Computed values

DD-PBE0 on HSE06 geometries gives a defect pair of a substitutional S atom and O at an interstitial site in Si (elemental silicon) (charge +1, spin 1/2, about C1 symmetry, nucleus: Si with 4 Si at 2.35 to 2.36 Å, 5.78 Å from the atom with the most spin) a N↑ − N↓ in the atom's Voronoi cell of 0.018 electrons. RPBE//r2SCAN+rVV10 gives the reaction Zr* + 4 F* + TMEDA(g) → Zr vacancy + ZrF4(TMEDA)(g) (TMEDA = tetramethylethylenediamine) at a top Zr atom (originally bonded to 6 F) on β-ZrF4(100) (1.54 nm² cell) (remark: not checked against measurements) a ΔE_overall per atom removed of -0.25 eV. ωB97M-V//r2SCAN+rVV10 gives the reaction [C4H10O3P]* + Ru(tmm)(CO)3 → [C4H10O3P]Ru(tmm)(CO)2* + CO (Ru(tmm)(CO)3 = tricarbonyl(trimethylenemethane)ruthenium) at a full inhibitor layer of butylphosphonic acid (bound by BuPO3H2 + OH* → PC4H10O3* + H2O; 5.4 per nm²), less one molecule per cell, on amorphous Al2O3 with 7.2 OH/nm² (1.11 nm² cell) (remark: not checked against measurements; one patch of a glass that a learned potential made; the reference layer relaxed to a lower form; the slab has a lower form) a ΔE‡ relative to the separated reactants of 0.90 eV, an activation energy Ea referenced to the adsorbed state of 1.56 eV, a ΔE_rxn (separated reactants → adsorbed products) of 0.59 eV and a reaction energy from the separated reactants to the separated products of 0.86 eV. LC-ωPBE-D3(BJ)/SMD//B3LYP-D4 predicts that the attack of HCl(aq) that breaks the Si–N bond of Si(NH2)2(OH)-NHSiH3 (a cluster representing silicon nitride) (3 further explicit waters, etchant at 1 mol/L, its parts already together, an alternative to the lowest path found, associative path) (remark: this method missed its lab check; ωB97M-V's Si-N barriers are far below those from measured etch rates) has a ΔG‡ at 25 °C (maximum rise in G from the reactants or any prior minimum) of 101.4 kJ mol⁻¹.